compound & space group & case & method & result \\
\hline
sodium aurate(100) slab & Cmcm, no. 63 & film thickness 5.4 Å & DFT-HSE06 & calculated band gap 2.19 eV \\
MoNi5 & P-62m & (10-10) surface, 11.3 Å film & r2SCAN+rVV10 & E_surf 3.02 J m⁻² \\
Heusler TiPd2Al & Fm-3m & (110) surface, 19.7 Å film & EAM (force field) & E_surf 1.31 J m⁻² \\
Mg2Au4AgAl & R-3m & (11-20) surface, 11.4 Å film & DFT-PBEsol & work function 4.45 eV \\